{"formula": "tetragonal In2GaAs3", "sg": "I-4m2, tetragonal", "case": "+3% (001) biaxial strain", "xc": "revTPSS", "ΔE vs. the undeformed cell [meV atom⁻¹]": 10.21, "average in-plane stress (σxx + σyy)/2 (tensile > 0) [GPa]": 2.081}
{"formula": "orthorhombic BaZnAsI", "sg": "Pmm2, orthorhombic", "xc": "PBEsol", "volumetric mass density [g/cm^3]": 4.451, "⟨dNN⟩ [Å]": 2.853, "a-axis length [Å]": 4.354, "b lattice parameter [Å]": 6.472, "length of lattice vector c [Å]": 5.355, "⟨dNN⟩ (Ba site, 4-fold coordination) [Å]": 3.344}